Calculated properties

Crystal  Case  Theory  Remark  log10[k(250 °C)/s⁻¹] for the adsorbed precursor state reacting
clean W(110)  reaction Ta(NMe2)5 → Ta(NMe2)4* + NMe2* (Ta(NMe2)5 = pentakis(dimethylamido)tantalum) at a full inhibitor layer of aniline (bound by aniline → C6H6N* + ½ H2; 2.7 per nm²), less one molecule per cell,, supercell area 1.48 nm², p_gas = 10 Pa  transition-state theory on optB88-vdW//r²SCAN+rVV10  not checked against measurements; with estimated vibrations  -8.2
amorphous HfO2 with 6.7×10¹⁴ OH/cm²  reaction O-H* + Hf(MeCp)2Me(OMe) → O-Hf(MeCp)2Me* + MeOH (Hf(MeCp)2Me(OMe) = methoxo(methyl)bis(methylcyclopentadienyl)hafnium) at a full inhibitor layer of ethanol (bound by EtOH + OH* → C2H5O* + H2O; 5.9 per nm²), less one molecule per cell,, supercell area 1.19 nm², p_gas = 10 Pa  transition-state theory on rev-vdW-DF2//r²SCAN+rVV10  not checked against measurements; a spectator ligand has slipped on or left its metal; one patch of a glass that a learned potential made; with estimated vibrations  -17.2
bare Ru(0001)  reaction [C6H5FN]* + Ru(tmm)(CO)3 → [C6H5FN]Ru(tmm)(CO)2* + CO (Ru(tmm)(CO)3 = tricarbonyl(trimethylenemethane)ruthenium) at a full inhibitor layer of FC6H4NH2 (bound by FC6H4NH2 → C6H5NF* + ½ H2; 2.5 per nm²), less one molecule per cell,, 1.57 nm² cell, gas at 10 Pa  transition-state theory on rev-vdW-DF2//r²SCAN+rVV10  not checked against measurements; from a constrained structure, not a true saddle; with estimated vibrations  2.8
methyl-terminated amorphous SiO2 with residual OH (2.8 Si-CH3 and 1.4 OH per nm²), a model of SiOCH  reaction OH* + Si(nBu)(OH)3 → C4H11O3Si* + H2O (Si(nBu)(OH)3 = butyltrihydroxysilane), supercell area 1.45 nm², p_gas = 10 Pa  transition-state theory on rev-vdW-DF2//r²SCAN+rVV10  this method missed its lab check on sticking probabilities; one patch of a glass that a learned potential made; the slab may have a lower form  -1.4